First-principles data

At the r²SCAN+rVV10 level, the etch step (*Si)SiF3 + HF(g) + NH3(g) → *SiH + NH3(g) + SiF4(g) (HF breaking the last Si-Si back bond, with NH3 as the proton's relay; once the site has reacted with 2 HF) on Si(110), with one H on each top Si atom (1.25 nm² cell) (remark: its k-points omit Γ, so the gap may be too wide) shows a slab HOMO energy vs. vacuum before the reaction step of -5.54 eV and a pre-reaction lowest unoccupied energy level of the slab with respect to vacuum of -3.48 eV.
At the r²SCAN+rVV10 level, the etch step (*CH2)2(*O)SiF + HF(g) → (*CH2)2SiF2 + *OH (HF breaking the Si-O back bond; CH2 in place of two of the site's O neighbours) on α-cristobalite SiO2(101) at a single-silanol coverage of 4.9 groups/nm² (A_cell = 1.63 nm²) shows a slab HOMO energy vs. vacuum before the reaction step of -7.67 eV, a pre-reaction lowest unoccupied energy level of the slab with respect to vacuum of -1.38 eV and a μ_⊥(TS) − μ_⊥(initial surface) per cell, positive toward the vacuum of -0.34 e Å.
According to r²SCAN+rVV10, the etch step (*N)2(*NH)Si(SH) + H2O(g) → (*N)2(*NH)Si(OH) + H2S(g) (H2O replacing SH) on β-phase Si3N4 (0001) surface functionalized with NH2 at 6.0 groups/nm² and NH at 6.0 groups/nm² (A_cell = 1.50 nm²) has a vacuum-referenced energy of the slab's highest occupied state after reaction and desorption of any volatile product of -4.48 eV, an E_LUMO − E_vac of the slab (after the step, any gaseous product desorbed) of -0.58 eV and an outward surface dipole change per cell from before to after the step, with any gas-phase product removed of 0.05 e Å.
According to r²SCAN+rVV10, a full inhibitor layer of isopropanol (bound by iPrOH + OH* → C3H7O* + H2O) on amorphous HfO2 with 6.7 OH per nm² (1.19 nm² cell, 5.0 molecules per nm²) (remark: one patch of a glass that a learned potential made; the full layer is unfavourable at 200 °C and 100 Pa) has a vacuum-aligned highest occupied level of the slab of -5.35 eV and a conduction band minimum of the slab relative to vacuum of -1.03 eV.